- the aqueous cleavage of the Sc-O bond of ScF2(H2O)-OSc(OH)2(H2O) (a cluster model of Sc2O3) by F⁻, 3 further explicit waters, etchant at 1 mol/L, a path on which the metal first binds the new group: r2SCAN-D4/SMD//B3LYP-D4 (remark: this method missed its lab check; includes the metal's uptake of water; the metal may hold too few waters; forms with a further bridge, which can be much lower, were left out) Gibbs energy of the reactant complex relative to the separated reactants (25 °C) -74.1 kJ/mol, Gibbs energy of the first intermediate relative to the separated reactants (with the bond whole and a new group other than water on the metal, 25 °C) -99.1 kJ/mol, Gibbs energy of the second transition state relative to the separated reactants (2 H transfers, 25 °C) -67.5 kJ/mol, Gibbs energy of the second intermediate relative to the separated reactants (with the bond whole and a new group other than water on the metal, 25 °C) -68.3 kJ/mol, Gibbs energy of the third transition state relative to the separated reactants (Sc-O breaks, 25 °C) -54.9 kJ/mol
- the aqueous oxidation of the Si-Si bond of SiH(OH)2-SiH3 (a cluster model of silicon) by H2O2 with HF, 3 further explicit waters, etchant at 1 mol/L, its parts already together, multistep oxidation: PBE0-D3(BJ)/SMD//B3LYP-D4 (remark: this method missed its lab check) Gibbs energy of the reactant complex relative to the separated reactants (25 °C) 9.8 kJ/mol, Gibbs energy of the intermediate relative to the separated reactants (adduct, 25 °C) 58.3 kJ/mol, Gibbs energy of the second transition state relative to the separated reactants (Si-O forms, Si-Si breaks, O-O breaks and 2 H transfers, 25 °C) 73.5 kJ/mol, Gibbs energy of the product complex relative to the separated reactants (25 °C) -521.9 kJ/mol
- oxidation of the Ge-Ge bond in the Ge(OH)3-GeH3 cluster (a model for germanium) by H2O2 in the presence of HCl in aqueous medium, 3 further explicit waters, etchant at 1 mol/L, its parts already together, multistep oxidation: ωB97M-V/SMD//B3LYP-D4 (remark: this method missed its lab check) Gibbs energy of the reactant complex relative to the separated reactants (25 °C) 15.3 kJ/mol, Gibbs energy of the first transition state relative to the separated reactants (Ge-Cl forms and Ge-Ge breaks, 25 °C) 49.9 kJ/mol, Gibbs energy of the intermediate relative to the separated reactants (with the bond broken and nothing in its place, 25 °C) 29.2 kJ/mol, Gibbs energy of the second transition state relative to the separated reactants (2 Ge-O bonds form, Ge-Cl breaks and O-O breaks, 25 °C) 110.4 kJ/mol, Gibbs energy of the product complex relative to the separated reactants (25 °C) -359.8 kJ/mol
- splitting of the Si–Br bond in Si(SiH3)3–Br (a cluster mimicking Si after halogen-based etching) by molecular water under aqueous conditions, no further explicit waters, etchant at 1 mol/L, direct path with no adduct: DLPNO-CCSD(T)/CBS//B3LYP-D4 plus ωB97M-V/SMD solvation (remark: this method missed its lab check) Gibbs energy of the reactant complex relative to the separated reactants (25 °C) 20.0 kJ/mol, Gibbs energy of the product complex relative to the separated reactants (25 °C) 53.5 kJ/mol
- the aqueous cleavage of the Si-N bond of Si(NH2)2-NH in the ring Si(NH2)2NH(SiH2NH) (a cluster model of silicon nitride) by water (helped by H3PO4), 3 further explicit waters, etchant at 1 mol/L, associative path: ωB97M-V/SMD//B3LYP-D4 (remark: this method missed its lab check) Gibbs energy of the reactant complex relative to the separated reactants (25 °C) -1.3 kJ/mol, Gibbs energy of the first transition state relative to the separated reactants (Si-O forms, 25 °C) 7.9 kJ/mol, Gibbs energy of the first intermediate relative to the separated reactants (adduct, 25 °C) 0.8 kJ/mol, Gibbs energy of the second intermediate relative to the separated reactants (adduct, 25 °C) -26.6 kJ/mol, Gibbs energy of the third transition state relative to the separated reactants (H transfer, 25 °C) -25.1 kJ/mol, Gibbs energy of the third intermediate relative to the separated reactants (adduct, 25 °C) -54.4 kJ/mol
- aqueous cleavage of the Si-Si bond of Si(OH)3-SiH2CH3 (a cluster model of carbon-doped silicon) by water, 3 further explicit waters, in pure water, associative path: ωB97M-V/SMD//B3LYP-D4 (remark: this method missed its lab check) Gibbs energy of the reactant complex relative to the separated reactants (25 °C) 13.8 kJ/mol, Gibbs energy of the first transition state relative to the separated reactants (Si-O forms and 3 H transfers, 25 °C) 109.4 kJ/mol, Gibbs energy of the intermediate relative to the separated reactants (adduct, 25 °C) 52.2 kJ/mol, Gibbs energy of the second transition state relative to the separated reactants (Si-Si breaks and 4 H transfers, 25 °C) 122.5 kJ/mol, Gibbs energy of the product complex relative to the separated reactants (25 °C) -105.7 kJ/mol
- the aqueous oxidation of the Si-Si bond of SiH2(OH)-SiH3 (a cluster model of silicon) by H2O2 with NH3, 3 further explicit waters, etchant at 1 mol/L, its parts already together, multistep oxidation: ωB97M-V/C-PCM//B3LYP-D4 (remark: this method missed its lab check) Gibbs energy of the reactant complex relative to the separated reactants (25 °C) 22.1 kJ/mol, Gibbs energy of the first transition state relative to the separated reactants (Si-O forms and H transfer, 25 °C) 41.6 kJ/mol, Gibbs energy of the intermediate relative to the separated reactants (adduct, 25 °C) 38.5 kJ/mol, Gibbs energy of the second transition state relative to the separated reactants (Si-O forms, Si-Si breaks, O-O breaks and H transfer, 25 °C) 54.9 kJ/mol, Gibbs energy of the product complex relative to the separated reactants (25 °C) -518.0 kJ/mol
- H3PO4-mediated Si–O bond cleavage of Si(OH)3-OH in water, 4 further explicit waters, etchant at 1 mol/L, associative path: PBE0-D3(BJ)/SMD//B3LYP-D4 (remark: this method missed its lab check) Gibbs energy of the reactant complex relative to the separated reactants (25 °C) 3.1 kJ/mol, Gibbs energy of the first transition state relative to the separated reactants (Si-O forms, 25 °C) 64.0 kJ/mol, Gibbs energy of the first intermediate relative to the separated reactants (adduct, 25 °C) 53.1 kJ/mol, Gibbs energy of the second transition state relative to the separated reactants (H transfer, 25 °C) 59.4 kJ/mol, Gibbs energy of the second intermediate relative to the separated reactants (adduct, 25 °C) 55.5 kJ/mol, Gibbs energy of the third intermediate relative to the separated reactants (adduct, 25 °C) 46.8 kJ/mol
- NH3-promoted aqueous-phase hydrolysis of the Si-Ge linkage in the SiH2(OH)-GeH3 cluster representing SiGe, 3 further explicit waters, etchant at 1 mol/L, associative path: ωB97M-V/SMD//B3LYP-D4 (remark: this method missed its lab check) Gibbs energy of the reactant complex relative to the separated reactants (25 °C) 20.9 kJ/mol, Gibbs energy of the first transition state relative to the separated reactants (Si-O forms and H transfer, 25 °C) 49.0 kJ/mol, Gibbs energy of the first intermediate relative to the separated reactants (adduct, 25 °C) 40.5 kJ/mol, Gibbs energy of the second transition state relative to the separated reactants (Si-Ge breaks, 25 °C) 42.8 kJ/mol, Gibbs energy of the second intermediate relative to the separated reactants (with the bond broken and a new group on the center, 25 °C) 4.4 kJ/mol, Gibbs energy of the third transition state relative to the separated reactants (H transfer, 25 °C) 21.6 kJ/mol
- the aqueous cleavage of the Si-Si bond of Si(OH)F-Si on an edge of a ten-atom cage cut from silicon and capped with H, as on a (100) face (a cluster model of silicon) by HF with H3O⁺, 3 further explicit waters, etchant at 1 mol/L, its parts already together, associative path: ωB97M-V/C-PCM//B3LYP-D4 (remark: this method missed its lab check) Gibbs energy of the reactant complex relative to the separated reactants (25 °C) 25.6 kJ/mol, Gibbs energy of the first transition state relative to the separated reactants (Si-F forms and H transfer, 25 °C) 60.3 kJ/mol, Gibbs energy of the first intermediate relative to the separated reactants (adduct, 25 °C) 41.0 kJ/mol, Gibbs energy of the second transition state relative to the separated reactants (Si-Si breaks and H transfer, 25 °C) 104.3 kJ/mol, Gibbs energy of the second intermediate relative to the separated reactants (with the bond broken and a new group on the center, 25 °C) 99.2 kJ/mol, Gibbs energy of the product complex relative to the separated reactants (25 °C) -77.9 kJ/mol
- splitting of the Si–Cl bond in Si(SiH3)3–Cl (a cluster mimicking Si after halogen-based etching) by molecular water under aqueous conditions, no further explicit waters, etchant at 1 mol/L, direct path with no adduct: r2SCAN-D4/SMD//B3LYP-D4 (remark: this method missed its lab check) Gibbs energy of the reactant complex relative to the separated reactants (25 °C) 16.3 kJ/mol, Gibbs energy of the transition state relative to the separated reactants (Si-O forms, Si-Cl breaks and H transfer, 25 °C) 103.2 kJ/mol, Gibbs energy of the product complex relative to the separated reactants (25 °C) 29.1 kJ/mol
- acid hydrolysis of the Ge–O bond in the GeO cluster model Ge(OH)-OGeOH by aqueous H3O⁺, 3 further explicit waters, etchant at 1 mol/L, associative path: ωB97M-V/SMD//B3LYP-D4 (remark: this method missed its lab check) Gibbs energy of the reactant complex relative to the separated reactants (25 °C) 24.1 kJ/mol, Gibbs energy of the first transition state relative to the separated reactants (Ge-O forms, 25 °C) 29.4 kJ/mol, Gibbs energy of the first intermediate relative to the separated reactants (adduct, 25 °C) 0.0 kJ/mol, Gibbs energy of the second transition state relative to the separated reactants (H transfer, 25 °C) 5.7 kJ/mol, Gibbs energy of the second intermediate relative to the separated reactants (adduct, 25 °C) -10.3 kJ/mol, Gibbs energy of the third intermediate relative to the separated reactants (adduct, 25 °C) 12.2 kJ/mol
- the aqueous cleavage of the B-O bond of B(OH)F-OSi(OH)3 (a cluster model of borosilicate glass) by water (helped by NH3), 3 further explicit waters, etchant at 1 mol/L, associative path: ωB97M-V/C-PCM//B3LYP-D4 (remark: this method missed its lab check) Gibbs energy of the reactant complex relative to the separated reactants (25 °C) 22.6 kJ/mol, Gibbs energy of the first transition state relative to the separated reactants (B-O forms, 25 °C) 29.1 kJ/mol, Gibbs energy of the first intermediate relative to the separated reactants (adduct, 25 °C) 11.3 kJ/mol, Gibbs energy of the second intermediate relative to the separated reactants (adduct, 25 °C) -27.4 kJ/mol, Gibbs energy of the third transition state relative to the separated reactants (B-O breaks, 25 °C) 30.6 kJ/mol, Gibbs energy of the product complex relative to the separated reactants (25 °C) 7.0 kJ/mol
- the aqueous oxidation of the Zn-Se bond of Zn(OH)(H2O)2-SeH (a cluster model of ZnSe) by H2O2, 3 further explicit waters, etchant at 1 mol/L, multistep oxidation: PBE0-D3(BJ)/SMD//B3LYP-D4 (remark: this method missed its lab check; includes the metal's uptake of water; the metal may hold too few waters) Gibbs energy of the reactant complex relative to the separated reactants (25 °C) -14.5 kJ/mol, Gibbs energy of the first transition state relative to the separated reactants (Zn-O forms, 25 °C) 25.4 kJ/mol, Gibbs energy of the intermediate relative to the separated reactants (with the bond whole and a new group other than water on the metal, 25 °C) -13.1 kJ/mol, Gibbs energy of the second transition state relative to the separated reactants (Se-O forms, Zn-Se breaks, O-O breaks and H transfer, 25 °C) 88.5 kJ/mol, Gibbs energy of the product complex relative to the separated reactants (25 °C) -163.9 kJ/mol
- the aqueous cleavage of the Si-Si bond of SiH2(NH2)-SiH3 (a cluster model of silicon-rich nitride) by water, 3 further explicit waters, in pure water, associative path: r2SCAN-D4/SMD//B3LYP-D4 (remark: this method missed its lab check) Gibbs energy of the reactant complex relative to the separated reactants (25 °C) 13.1 kJ/mol, Gibbs energy of the first transition state relative to the separated reactants (Si-O forms and 4 H transfers, 25 °C) 59.8 kJ/mol, Gibbs energy of the first intermediate relative to the separated reactants (adduct, 25 °C) -10.3 kJ/mol, Gibbs energy of the second transition state relative to the separated reactants (Si-Si breaks, 25 °C) 57.8 kJ/mol, Gibbs energy of the second intermediate relative to the separated reactants (with the bond broken and a new group on the center, 25 °C) 44.1 kJ/mol, Gibbs energy of the product complex relative to the separated reactants (25 °C) -104.6 kJ/mol
- the aqueous cleavage of the Si-Si bond of SiH3-SiH3 (a cluster model of silicon) by OH⁻, 4 further explicit waters, etchant at 1 mol/L, associative path: LC-ωPBE-D3(BJ)/SMD//B3LYP-D4 (remark: this method missed its lab check) Gibbs energy of the reactant complex relative to the separated reactants (25 °C) 29.5 kJ/mol, Gibbs energy of the first transition state relative to the separated reactants (Si-O forms, 25 °C) 48.0 kJ/mol, Gibbs energy of the first intermediate relative to the separated reactants (adduct, 25 °C) 39.4 kJ/mol, Gibbs energy of the second transition state relative to the separated reactants (Si-Si breaks, 25 °C) 60.8 kJ/mol, Gibbs energy of the second intermediate relative to the separated reactants (with the bond broken and a new group on the center, 25 °C) 45.3 kJ/mol, Gibbs energy of the third transition state relative to the separated reactants (H transfer, 25 °C) 43.4 kJ/mol
- wet-etch reaction in which aqueous OH⁻ breaks the Si-Si bond of silicon modeled as a SiH2(SiH3)-SiH3 cluster, no further explicit waters, etchant at 1 mol/L, associative path: DLPNO-CCSD(T)/CBS//B3LYP-D4 plus ωB97M-V/SMD solvation (remark: this method missed its lab check; with so few waters the separated reactants lie too high, so the etchant seems too reactive) Gibbs energy of the reactant complex relative to the separated reactants (25 °C) 15.4 kJ/mol, Gibbs energy of the first transition state relative to the separated reactants (Si-O forms, 25 °C) 31.6 kJ/mol, Gibbs energy of the first intermediate relative to the separated reactants (adduct, 25 °C) -12.9 kJ/mol, Gibbs energy of the second intermediate relative to the separated reactants (with the bond broken and a new group on the center, 25 °C) -17.8 kJ/mol, Gibbs energy of the third transition state relative to the separated reactants (H transfer, 25 °C) -5.9 kJ/mol, Gibbs energy of the product complex relative to the separated reactants (25 °C) -87.9 kJ/mol
- breaking of the Al-N bond in a cluster model of AlN, Al(OH)2(H2O)-NH2, on reaction with HF in the aqueous phase, 3 further explicit waters, etchant at 1 mol/L, a path on which the metal first binds the new group: DLPNO-CCSD(T)/CBS//B3LYP-D4 plus ωB97M-V/SMD solvation (remark: this method missed its lab check; includes the metal's uptake of water; the metal may hold too few waters) Gibbs energy of the reactant complex relative to the separated reactants (25 °C) 5.3 kJ/mol, Gibbs energy of the first transition state relative to the separated reactants (Al-F forms and H transfer, 25 °C) 29.2 kJ/mol, Gibbs energy of the intermediate relative to the separated reactants (with the bond whole and a new group other than water on the metal, 25 °C) -34.4 kJ/mol, Gibbs energy of the second transition state relative to the separated reactants (Al-N breaks, 25 °C) 0.5 kJ/mol, Gibbs energy of the product complex relative to the separated reactants (25 °C) -46.0 kJ/mol
- cluster-model (Si10, H-capped, (100)-like) edge SiH(OH)-Si bond under oxidation by H2O2 with HF in aqueous solution, 3 further explicit waters, etchant at 1 mol/L, its parts already together, multistep oxidation: ωB97M-V/C-PCM//B3LYP-D4 (remark: this method missed its lab check) Gibbs energy of the reactant complex relative to the separated reactants (25 °C) 20.8 kJ/mol, Gibbs energy of the first transition state relative to the separated reactants (Si-O forms and 5 H transfers, 25 °C) 67.1 kJ/mol, Gibbs energy of the intermediate relative to the separated reactants (adduct, 25 °C) 36.0 kJ/mol, Gibbs energy of the second transition state relative to the separated reactants (Si-O forms, Si-Si breaks, O-O breaks and 3 H transfers, 25 °C) 75.2 kJ/mol, Gibbs energy of the product complex relative to the separated reactants (25 °C) -487.8 kJ/mol
- HF2⁻-induced splitting of ScF2(H2O)-NHSc(OH)2(H2O) (ScN model cluster) at its Sc–N bond under aqueous conditions, 3 further explicit waters, etchant at 1 mol/L, a path on which the metal first binds the new group: r2SCAN-D4/SMD//B3LYP-D4 (remark: this method missed its lab check; includes the metal's uptake of water; the metal may hold too few waters; forms with a further bridge, which can be much lower, were left out) Gibbs energy of the reactant complex relative to the separated reactants (25 °C) -87.2 kJ/mol, Gibbs energy of the first transition state relative to the separated reactants (Sc-F forms, 25 °C) -64.4 kJ/mol, Gibbs energy of the first intermediate relative to the separated reactants (with the bond whole and a new group other than water on the metal, 25 °C) -119.6 kJ/mol, Gibbs energy of the second transition state relative to the separated reactants (Sc-F forms, 25 °C) -92.6 kJ/mol, Gibbs energy of the second intermediate relative to the separated reactants (with the bond whole and a new group other than water on the metal, 25 °C) -137.0 kJ/mol, Gibbs energy of the third transition state relative to the separated reactants (Sc-N breaks and H transfer, 25 °C) -103.9 kJ/mol
- the aqueous cleavage of the Si-O bond of SiF3-OTi(OH)3 (a cluster model of a silicate of Ti) by water (helped by H3PO4), 3 further explicit waters, etchant at 1 mol/L, associative path: r2SCAN-D4/SMD//B3LYP-D4 (remark: this method missed its lab check; includes the metal's uptake of water; the metal may hold too few waters; forms with a further bridge, which can be much lower, were left out) Gibbs energy of the reactant complex relative to the separated reactants (25 °C) -4.7 kJ/mol, Gibbs energy of the first transition state relative to the separated reactants (Si-O forms, 25 °C) 20.0 kJ/mol, Gibbs energy of the first intermediate relative to the separated reactants (adduct, 25 °C) -2.5 kJ/mol, Gibbs energy of the second transition state relative to the separated reactants (H transfer, 25 °C) -5.5 kJ/mol, Gibbs energy of the second intermediate relative to the separated reactants (adduct, 25 °C) -15.7 kJ/mol, Gibbs energy of the third transition state relative to the separated reactants (Si-O forms, 25 °C) 12.7 kJ/mol
- aqueous In(OH)2(H2O)-OIn(OH)2(H2O) + Cl⁻ reaction (In–O cleavage, In2O3 cluster model), 3 further explicit waters, etchant at 1 mol/L, a path on which the metal first binds the new group: r2SCAN-D4/SMD//B3LYP-D4 (remark: this method missed its lab check; includes the metal's uptake of water; the metal may hold too few waters; forms with a further bridge, which can be much lower, were left out) Gibbs energy of the reactant complex relative to the separated reactants (25 °C) -55.7 kJ/mol, Gibbs energy of the first transition state relative to the separated reactants (In-Cl forms, 25 °C) -41.0 kJ/mol, Gibbs energy of the intermediate relative to the separated reactants (with the bond whole and a new group other than water on the metal, 25 °C) -72.0 kJ/mol, Gibbs energy of the second transition state relative to the separated reactants (In-O breaks, 25 °C) -34.7 kJ/mol
- HF2⁻-induced splitting of WO2(OH)-OWO2OH (WO3 model cluster) at its W–O bond under aqueous conditions, 2 further explicit waters, etchant at 1 mol/L, a path on which the metal first binds the new group: LC-ωPBE-D3(BJ)/SMD//B3LYP-D4 (remark: this method missed its lab check; includes the metal's uptake of water; the metal may hold too few waters; forms with a further bridge, which can be much lower, were left out) Gibbs energy of the reactant complex relative to the separated reactants (25 °C) -44.8 kJ/mol, Gibbs energy of the first transition state relative to the separated reactants (W-F forms, 25 °C) -29.9 kJ/mol, Gibbs energy of the first intermediate relative to the separated reactants (with the bond whole and a new group other than water on the metal, 25 °C) -62.1 kJ/mol, Gibbs energy of the second transition state relative to the separated reactants (W-F forms and H transfer, 25 °C) -49.2 kJ/mol, Gibbs energy of the second intermediate relative to the separated reactants (with the bond whole and a new group other than water on the metal, 25 °C) -93.4 kJ/mol, Gibbs energy of the product complex relative to the separated reactants (25 °C) -68.7 kJ/mol
- the aqueous cleavage of the Si-O bond of Si(OSi(OH)3)F2-OSi(OH)3 (a cluster model of SiO2) by acid hydrolysis with H3O⁺, 3 further explicit waters, etchant at 1 mol/L, associative path: ωB97M-V/C-PCM//B3LYP-D4 (remark: this method missed its lab check; probably too high, as the hydronium must stay beside the bond) Gibbs energy of the reactant complex relative to the separated reactants (25 °C) 31.0 kJ/mol, Gibbs energy of the first transition state relative to the separated reactants (Si-O forms, 25 °C) 60.1 kJ/mol, Gibbs energy of the first intermediate relative to the separated reactants (adduct, 25 °C) 61.1 kJ/mol, Gibbs energy of the second transition state relative to the separated reactants (H transfer, 25 °C) 84.4 kJ/mol, Gibbs energy of the second intermediate relative to the separated reactants (adduct, 25 °C) 75.5 kJ/mol, Gibbs energy of the third transition state relative to the separated reactants (H transfer, 25 °C) 84.6 kJ/mol
- aqueous cleavage of the Si-O bond of Si(OH)3-OB(OH)3⁻ (a cluster model of borosilicate glass) by HO2⁻ (keeping its O-O bond), 3 further explicit waters, etchant at 1 mol/L, associative path: ωB97M-V/C-PCM//B3LYP-D4 (remark: this method missed its lab check; continuum solvation is poor at so high a charge) Gibbs energy of the reactant complex relative to the separated reactants (25 °C) -5.2 kJ/mol, Gibbs energy of the first transition state relative to the separated reactants (Si-O forms, 25 °C) 31.1 kJ/mol, Gibbs energy of the intermediate relative to the separated reactants (adduct, 25 °C) 20.0 kJ/mol, Gibbs energy of the second transition state relative to the separated reactants (Si-O breaks and 2 H transfers, 25 °C) 55.3 kJ/mol, Gibbs energy of the product complex relative to the separated reactants (25 °C) 13.4 kJ/mol
- wet-chemical oxidation of the Si-C bond of the low-k organosilicate model cluster Si(OSiH3)2(OH)-CH3 by H2O2 with F⁻ in water, 3 further explicit waters, etchant at 1 mol/L, its parts already together, multistep oxidation: ωB97M-V/C-PCM//B3LYP-D4 (remark: this method missed its lab check) Gibbs energy of the reactant complex relative to the separated reactants (25 °C) 17.9 kJ/mol, Gibbs energy of the intermediate relative to the separated reactants (adduct, 25 °C) 65.5 kJ/mol, Gibbs energy of the product complex relative to the separated reactants (25 °C) -322.3 kJ/mol
- wet-chemical Si-Si bond oxidation by aqueous peracetic acid in a Si(OH)3-SiH2OH cluster representing silicon, 3 further explicit waters, etchant at 1 mol/L, multistep oxidation: ωB97M-V/SMD//B3LYP-D4 (remark: this method missed its lab check) Gibbs energy of the reactant complex relative to the separated reactants (25 °C) 12.4 kJ/mol, Gibbs energy of the first transition state relative to the separated reactants (Si-O forms, 25 °C) 84.9 kJ/mol, Gibbs energy of the intermediate relative to the separated reactants (with the bond whole, 25 °C) 50.5 kJ/mol, Gibbs energy of the second transition state relative to the separated reactants (Si-O forms, Si-Si breaks and O-O breaks, 25 °C) 70.4 kJ/mol, Gibbs energy of the product complex relative to the separated reactants (25 °C) -576.6 kJ/mol
- wet-chemical scission of the aluminum silicate model compound SiF3–OAl(OH)2(H2O) at its Si–O linkage by F⁻ in aqueous medium, 3 further explicit waters, etchant at 1 mol/L, associative path: r2SCAN-D4/SMD//B3LYP-D4 (remark: this method missed its lab check; includes the metal's uptake of water; the metal may hold too few waters; forms with a further bridge, which can be much lower, were left out) Gibbs energy of the reactant complex relative to the separated reactants (25 °C) -26.9 kJ/mol, Gibbs energy of the first transition state relative to the separated reactants (Si-F forms, 25 °C) -12.4 kJ/mol, Gibbs energy of the first intermediate relative to the separated reactants (adduct, 25 °C) -37.6 kJ/mol, Gibbs energy of the second transition state relative to the separated reactants (H transfer, 25 °C) -28.3 kJ/mol, Gibbs energy of the second intermediate relative to the separated reactants (adduct, 25 °C) -31.0 kJ/mol, Gibbs energy of the third transition state relative to the separated reactants (Si-O forms, 25 °C) -16.2 kJ/mol
- aqueous cleavage of the Si-H bond of Si(CH3)3-H (a cluster model of hydrogen-rich SiC or SiCO) by water, 3 further explicit waters, in pure water, direct path with no adduct: PBE0-D3(BJ)/SMD//B3LYP-D4 (remark: this method missed its lab check) Gibbs energy of the reactant complex relative to the separated reactants (25 °C) 19.4 kJ/mol, Gibbs energy of the first transition state relative to the separated reactants (Si-O forms and Si-H breaks, 25 °C) 157.1 kJ/mol, Gibbs energy of the intermediate relative to the separated reactants (with the bond broken and a new group on the center, 25 °C) 145.6 kJ/mol, Gibbs energy of the second transition state relative to the separated reactants (H transfer, 25 °C) 160.5 kJ/mol, Gibbs energy of the product complex relative to the separated reactants (25 °C) -53.7 kJ/mol
- the aqueous cleavage of the Si-H bond of Si-H at a corner of a ten-atom cage cut from silicon and capped with H, as on a (111) face (a cluster model of silicon) by F⁻ with NH4⁺, 3 further explicit waters, etchant at 1 mol/L, its parts already together, associative path: PBE0-D3(BJ)/SMD//B3LYP-D4 (remark: this method missed its lab check) Gibbs energy of the reactant complex relative to the separated reactants (25 °C) 26.6 kJ/mol, Gibbs energy of the intermediate relative to the separated reactants (adduct, 25 °C) 62.2 kJ/mol, Gibbs energy of the second transition state relative to the separated reactants (Si-H breaks and H transfer, 25 °C) 125.7 kJ/mol, Gibbs energy of the product complex relative to the separated reactants (25 °C) 9.5 kJ/mol
- hydrolysis of Si-O in Si(OH)F2-OH by water with H3PO4 assisting, in aqueous solution, 3 further explicit waters, etchant at 1 mol/L, associative path: LC-ωPBE-D3(BJ)/SMD//B3LYP-D4 (remark: this method missed its lab check; a structure keeps a stray imaginary mode) Gibbs energy of the reactant complex relative to the separated reactants (25 °C) 11.0 kJ/mol, Gibbs energy of the second intermediate relative to the separated reactants (adduct, 25 °C) 34.8 kJ/mol
- wet-etch reaction in which aqueous NH2O⁻ breaks the Si-Si bond of silicon modeled as a SiH2(OH)-SiH3 cluster, 3 further explicit waters, etchant at 1 mol/L, associative path: LC-ωPBE-D3(BJ)/SMD//B3LYP-D4 (remark: this method missed its lab check) Gibbs energy of the reactant complex relative to the separated reactants (25 °C) -13.6 kJ/mol, Gibbs energy of the first transition state relative to the separated reactants (Si-O forms, 25 °C) 14.5 kJ/mol, Gibbs energy of the first intermediate relative to the separated reactants (adduct, 25 °C) -9.1 kJ/mol, Gibbs energy of the second transition state relative to the separated reactants (Si-Si breaks, 25 °C) 30.8 kJ/mol, Gibbs energy of the second intermediate relative to the separated reactants (with the bond broken and a new group on the center, 25 °C) 9.3 kJ/mol, Gibbs energy of the third transition state relative to the separated reactants (H transfer, 25 °C) 11.6 kJ/mol